Calculated properties

Q: What does r²SCAN+rVV10 give for Cs1 Cu2 S2 [Imm2, No. 44]?
A: The transparency bandwidth above the lowest plasmon energy is 0.16 eV, the hyperbolic bandwidth is 0.71 eV, the metric chroma (C*) is 6, the L* colour parameter is 48, the a* value is -4 and the b* (yellowness/blueness) is 4.

Q: What does r²SCAN+rVV10 give for Ag3 B1 H4 K2 [P3, No. 143]?
A: The transparency bandwidth above the lowest plasmon energy is 0.20 eV, the hyperbolic bandwidth is 2.30 eV, the metric chroma (C*) is 8, the L* colour parameter is 85, the a* value is -3 and the b* (yellowness/blueness) is 8.

Task: estimate the r²SCAN result for Ca1 Li2 Rh1 [Fm$\bar{3}$m, No. 225].
Answer: transparency bandwidth above the lowest plasmon energy 0.00 eV, hyperbolic bandwidth 0.00 eV, metric chroma (C*) 11, L* colour parameter 84, a* value -4 and b* (yellowness/blueness) -10

Task: estimate the r²SCAN result for Hg1 Sr1 [Pm$\bar{3}$m, No. 221].
Answer: transparency bandwidth above the lowest plasmon energy 0.00 eV, hyperbolic bandwidth 0.00 eV, L* colour parameter 85, lowest plasma energy ħω_p over all polarisations 5.43 eV, flat-surface solar absorptance 28 % and −Re(ε)/Im(ε) at a wavelength of 555 nm 1.21